With HSE06, we obtain for the Se_Si–V_Si pair in diamond cubic silicon [Fd3̄m] (charge 0, spin 1, about C3v symmetry, nucleus: Si with 3 Si at 2.35 to 2.37 Å, with the most spin, mean of 3 alike) (remark: the ground state is unsure; the isotropic part lacks core polarization) an isotropic hyperfine constant a(²⁹Si) of -236 MHz and a ²⁹Si anisotropic HFCC A_aniso (A∥ = A_iso + 2A_aniso) of -18.4 MHz.